Crystal & Case & Theory & Remark & Result \\
\hline
CH2C(O)CHC(CH)O* + O* → CH2C(O)CHC(C)O* + OH* on Mo(321) & - & harmonic transition-state theory on optB88-vdW//rev-vdW-DF2 & the same calculation in rev-vdW-DF2 missed its lab check on barriers & log10(kf/s⁻¹) at 200 °C, per site at unit coverages 1.2; log10(kf/s⁻¹) at 300 °C, per site at unit coverages 3.3; log10(kf/s⁻¹) at 400 °C, per site at unit coverages 4.8; common logarithm of the rate constant of the back reaction in s⁻¹ per site, at 300 °C and unit coverages 4.4 \\
surface reaction SiOC(CH3)(CHC(CH3)(O))(ads) → acac(ads) + Si(ads) on Ru(10-11) & acac: acetylacetonate & harmonic transition-state theory on RPBE//rev-vdW-DF2 & - & log10 of the rate constant of the forward reaction in s⁻¹ at 200 °C 3.9; log10 of the rate constant of the forward reaction in s⁻¹ at 300 °C 5.6; log10 of the rate constant of the forward reaction in s⁻¹ at 400 °C 6.8; common logarithm of the rate constant of the back reaction in s⁻¹ per site, at 300 °C and unit coverages 3.0 \\